DFT results

We ran r2SCAN meta-GGA on PaReAl2 (P21/m) and found that its mean Bader charge (Pa) is 1.20 e, its mean Bader charge (Re) is -3.32 e and its mean Bader charge (Al) is 1.06 e. We ran r2SCAN meta-GGA on KBeAsO<sub>4</sub> (I-4, tetragonal) and found that its mean Bader charge (K) is 0.87 e, its mean Bader charge (Be) is 1.77 e, its mean Bader charge (As) is 2.90 e and its mean Bader charge (O) is -1.39 e. We ran r2SCAN meta-GGA on TiRh<sub>2</sub>Pd (P4/mmm, tetragonal) and found that its mean Bader charge (Ti) is 1.56 e, its mean Bader charge (Rh) is -0.52 e and its mean Bader charge (Pd) is -0.51 e. When A15 V<sub>3</sub>Ir is calculated with r2SCAN meta-GGA, the mean Bader charge (V) is 0.81 e and the mean Bader charge (Ir) is -2.42 e. When MgCoCrS4 (Imma) is calculated with r2SCAN meta-GGA, the mean Bader charge (Mg) is 1.67 e, the mean Bader charge (Co) is 0.88 e, the mean Bader charge (Cr) is 1.42 e and the mean Bader charge (S) is -0.99 e. We ran r2SCAN meta-GGA on YCu<sub>3</sub>Al<sub>2</sub> (P6/mmm, hexagonal) and found that its mean Bader charge (Y) is 1.65 e, its mean Bader charge (Cu) is -1.34 e and its mean Bader charge (Al) is 1.19 e. When Sr<sub>2</sub>ZrTaO<sub>6</sub> (C2/m, monoclinic) is calculated with r2SCAN meta-GGA, the mean Bader charge (Sr) is 1.62 e, the mean Bader charge (Zr) is 2.47 e, the mean Bader charge (Ta) is 2.76 e and the mean Bader charge (O) is -1.41 e. When C14H14N2O5 (P-1) is calculated with r²SCAN+rVV10, the mean Bader charge (C) is 0.42 e, the mean Bader charge (H) is 0.21 e, the mean Bader charge (O) is -1.24 e and the mean Bader charge (N) is -1.33 e. When LaYSc<sub>2</sub>S<sub>4</sub> (P2/m, monoclinic) is calculated with r2SCAN meta-GGA, the mean Bader charge (La) is 1.47 e, the mean Bader charge (Y) is 1.71 e, the mean Bader charge (Sc) is 1.65 e and the mean Bader charge (S) is -1.62 e. When C<sub>14</sub>H<sub>9</sub>F<sub>3</sub>N<sub>4</sub>O (P-1, triclinic) is calculated with r²SCAN+rVV10, the mean Bader charge (C) is 0.37 e, the mean Bader charge (H) is 0.13 e, the mean Bader charge (O) is -1.25 e, the mean Bader charge (N) is -0.78 e and the mean Bader charge (F) is -0.68 e. We ran r2SCAN meta-GGA on Tb<sub>3</sub>Ni<sub>7</sub>B<sub>2</sub> (P6<sub>3</sub>/mmc, hexagonal) and found that its mean Bader charge (Tb) is 1.38 e, its mean Bader charge (Ni) is -0.49 e and its mean Bader charge (B) is -0.35 e. We ran r2SCAN meta-GGA on Mg6PdIn (P4/mmm) and found that its mean Bader charge (Mg) is 1.29 e, its mean Bader charge (Pd) is -4.81 e and its mean Bader charge (In) is -2.91 e. We ran r2SCAN meta-GGA on PdAgAu<sub>2</sub>Sn<sub>6</sub> (P2<sub>1</sub>/c, monoclinic) and found that its mean Bader charge (Pd) is -0.64 e, its mean Bader charge (Ag) is -0.30 e, its mean Bader charge (Au) is -0.78 e and its mean Bader charge (Sn) is 0.42 e. When ZrTi<sub>3</sub>V<sub>8</sub> (Cm, monoclinic) is calculated with r2SCAN meta-GGA, the mean Bader charge (Zr) is 1.02 e, the mean Bader charge (Ti) is 1.07 e and the mean Bader charge (V) is -0.53 e. We ran r²SCAN+rVV10 on NaInPaCl<sub>6</sub> (P-31c, trigonal) and found that its mean Bader charge (Na) is 0.88 e, its mean Bader charge (In) is 0.85 e, its mean Bader charge (Pa) is 2.49 e and its mean Bader charge (Cl) is -0.71 e. We ran r2SCAN meta-GGA on half-Heusler MnAuSb and found that its mean Bader charge (Mn) is 0.79 e, its mean Bader charge (Au) is -0.64 e and its mean Bader charge (Sb) is -0.15 e.